First-principles data

AcZnGeH (space group P3m1) was studied in DFT-r2SCAN, where its density of states effective mass for electrons equals 0.22 m₀, its effective density of states at the conduction band edge at 300 K equals 2.6e+18 cm⁻³, its splitting between the lowest and second-lowest conduction bands equals 2.33 eV, its valence-band hole effective mass equals 0.18 m₀, its DOS effective mass m*_DOS (holes) equals 0.35 m₀ and its effective density of states at the valence band edge at 300 K equals 5.1e+18 cm⁻³.
NiPd12Cu6 (space group R-3) was studied in DFT-r2SCAN, where its volume equals 13.8 Å3/atom.
Within DFT-r2SCAN, Hf4RuRh3 (space group I4/mmm) is found to have a N(E_F) of 0.70 per eV per atom.
Within DFT-r2SCAN, Ag4BiF8 (space group R-3m) is found to have a volume of 18.3 Å3/atom.
ordered AgInSe0.5S1.5 (space group C2) was studied in r2SCAN+rVV10, where its band gap pressure coefficient equals 23.9 meV/GPa, its calculated V(dE_g/dV) equals -1.39 eV, its calculated hydrostatic deformation potential of the lowest direct gap (dE/d ln V) equals -1.39 eV and its K equals 58.2 GPa.
Zn3As2 (space group P42/nmc) was studied in DFT-r2SCAN, where its mean Zn Bader volume equals 15.6 Å^3 and its mean As Bader volume equals 27.3 Å^3.
Within DFT-r2SCAN, Ba2PtGa (space group P21/m) is found to have a per-atom electron population of the occupied Ba(5p) states of 6.0, a band center ε_5p − E_F of occupied Ba states of -14.17 eV, a per-atom electron population of the occupied Pt(5d) states of 9.3, a band center ε_5d − E_F of occupied Pt states of -2.98 eV, a per-atom electron population of the occupied Ga(4s) states of 1.6 and a band center ε_4s − E_F of occupied Ga states of -6.07 eV.
CaPt2O6 (space group P-31m) was studied in DFT-r2SCAN, where its hyperbolic spectral bandwidth Δ(ħω) equals 0.19 eV and its average interband contribution to Im(ε) in the 800–2500 nm range equals 6.7.
Within DFT-r2SCAN, Pd12AuB4 (space group Im-3) is found to have an intensity reflection coefficient at 450 nm of 46 %, an intensity reflection coefficient at 550 nm of 57 %, an intensity reflection coefficient at 633 nm of 58 % and an intensity reflection coefficient at 650 nm of 57 %.
Within DFT-r2SCAN, RbBaSiO3(OH) (space group P21) is found to have a formation energy relative to the convex hull of 26 meV/atom, a cohesive energy per atom of 5.20 eV/atom and a crystal density of 4.14 g/cm^3.
H2BOF3·H2O (space group P21/c) was studied in r2SCAN+rVV10, where its electric field gradient (EFG) V_zz at boron nuclei equals 0.28 ×10²¹ V/m², its quadrupole asymmetry parameter for boron equals 0.98, its magnitude of e²qQ/h at the B site equals 0.272 MHz and its maximum boron nuclear quadrupole resonance (NQR) frequency equals 0.156 MHz.
Within r2SCAN+rVV10 shifted to the HSE06 gap, Tl2PuO2Cl4 (space group C2/m) is found to have a calculated onset energy in excess of the band gap E_g of 0.10 eV, a direct-transition absorption onset at α = 10 × 10⁴ cm⁻¹ of 3.53 eV, an α_dir(589 nm) of 0.00 per μm and an ideal PCE at 0.5 μm absorber thickness (direct transitions only) of 16.4 %.
Ba4In2Te2Se5 (space group P4/mbm) was studied in r2SCAN+rVV10, where its mean Ba Bader volume equals 27.6 Å^3, its mean In Bader volume equals 20.8 Å^3, its mean Te Bader volume equals 45.6 Å^3 and its mean Se Bader volume equals 35.3 Å^3.
Within r2SCAN+U, β-KCeF4 is found to have a per-atom electron population of the occupied K(3p) states of 6.0, an occupied K 3p band center relative to the valence band maximum of -13.36 eV, a per-atom electron population of the occupied Ce(5d) states of 0.9, an occupied Ce 5d band center relative to the valence band maximum of -6.15 eV, a per-atom electron population of the occupied Ce(4f) states of 1.2 and an occupied Ce 4f band center relative to the valence band maximum of -0.34 eV.
Within DFT-r2SCAN, La2Rh2Sn (space group C2/c) is found to have a mean La Bader volume of 22.4 Å^3, a mean Rh Bader volume of 23.4 Å^3 and a mean Sn Bader volume of 25.8 Å^3.
NiP2O6 (space group C2/c) was studied in r2SCAN+U, where its maximum sphere-projected spin moment equals 1.75 Bohr magnetons and its ΔE (lowest non-altermagnetic order minus lowest altermagnetic order) equals -1.3 meV per magnetic atom.